First-principles data

Task: estimate the DFT-r2SCAN result for Tc2La5O12 in C2/m, no. 12.
Answer: electrons per atom (filled shells, La 5d) 1.1, band centre from the valence band top (filled shells, La 5d) -3.26 eV, electrons per atom (filled shells, La 4f) 0.2, band centre from the valence band top (filled shells, La 4f) -2.33 eV, electrons per atom (filled shells, Tc 4d) 4.7 and band centre from the valence band top (filled shells, Tc 4d) -4.02 eV

Task: estimate the r2SCAN+rVV10 result for SnCa5Cl12 in C2/m, no. 12.
Answer: electrons per atom (filled shells, Sn 5s) 2.0, band centre from the valence band top (filled shells, Sn 5s) -4.29 eV, electrons per atom (filled shells, Sn 5p) 1.3, electrons per atom (filled shells, Cl 3p) 5.7 and band centre from the valence band top (filled shells, Cl 3p) -2.36 eV

Q: What does r2SCAN+rVV10 give for C16H14N4NiO6S4 in P-1, no. 2?
A: The electrons per atom (filled shells, Ni 3d) is 8.8, the band centre from the valence band top (filled shells, Ni 3d) is -1.08 eV, the electrons per atom (filled shells, C 2p) is 2.3, the band centre from the valence band top (filled shells, C 2p) is -6.51 eV, the electrons per atom (filled shells, O 2p) is 4.6 and the band centre from the valence band top (filled shells, O 2p) is -4.58 eV.

Q: What does DFT-r2SCAN give for strontium orthogermanate (Sr2GeO4) in P21/m, no. 11?
A: The electrons per atom (filled shells, Ge 4s) is 0.5, the band centre from the valence band top (filled shells, Ge 4s) is -5.97 eV, the electrons per atom (filled shells, Ge 4p) is 1.0, the band centre from the valence band top (filled shells, Ge 4p) is -3.18 eV, the electrons per atom (filled shells, O 2p) is 5.2 and the band centre from the valence band top (filled shells, O 2p) is -1.53 eV.

Task: estimate the DFT-r2SCAN result for palladium antimonide (PdSb) in P21/m, no. 11.
Answer: electrons per atom (filled shells, Pd 4d) 9.3, band centre from the Fermi level (filled shells, Pd 4d) -3.52 eV, electrons per atom (filled shells, Sb 5s) 1.7, band centre from the Fermi level (filled shells, Sb 5s) -9.45 eV, electrons per atom (filled shells, Sb 5p) 3.2 and band centre from the Fermi level (filled shells, Sb 5p) -3.74 eV

Task: estimate the r2SCAN+rVV10 result for TlLi2CsBr6 in P1, no. 1.
Answer: electrons per atom (filled shells, Cs 5p) 6.0, band centre from the valence band top (filled shells, Cs 5p) -6.50 eV, electrons per atom (filled shells, Tl 6s) 1.1, band centre from the valence band top (filled shells, Tl 6s) -5.32 eV, electrons per atom (filled shells, Tl 6p) 1.4 and electrons per atom (filled shells, Br 4p) 5.5

Task: estimate the r2SCAN+rVV10 result for CeRbSiS4 in P21, no. 4.
Answer: electrons per atom (filled shells, S 3p) 4.7 and band centre from the valence band top (filled shells, S 3p) -3.26 eV

Q: What does DFT-r2SCAN give for Ga9Mg2Sr3 in Immm, no. 71?
A: The electrons per atom (filled shells, Ga 4s) is 1.2, the band centre from the Fermi level (filled shells, Ga 4s) is -6.44 eV, the electrons per atom (filled shells, Ga 4p) is 2.5 and the band centre from the Fermi level (filled shells, Ga 4p) is -2.90 eV.

Q: What does r2SCAN+rVV10 give for RhHgRbCl6 in P312, no. 149?
A: The electrons per atom (filled shells, Cl 3p) is 5.5 and the band centre from the valence band top (filled shells, Cl 3p) is -2.36 eV.

Q: What does DFT-r2SCAN give for LiCsF2 in C2/c, no. 15?
A: The electrons per atom (filled shells, Cs 5p) is 5.9, the band centre from the valence band top (filled shells, Cs 5p) is -4.90 eV, the electrons per atom (filled shells, F 2p) is 5.9 and the band centre from the valence band top (filled shells, F 2p) is -0.60 eV.

Task: estimate the r2SCAN+rVV10 result for C10H13N3O in P-1, no. 2.
Answer: electrons per atom (filled shells, N 2p) 3.7 and band centre from the valence band top (filled shells, N 2p) -4.81 eV

Q: What does DFT-r2SCAN give for RhFe15 in Pm-3m, no. 221?
A: The electrons per atom (filled shells, Fe 3d) is 6.7, the band centre from the Fermi level (filled shells, Fe 3d) is -2.38 eV, the electrons per atom (filled shells, Rh 4d) is 8.4 and the band centre from the Fermi level (filled shells, Rh 4d) is -3.11 eV.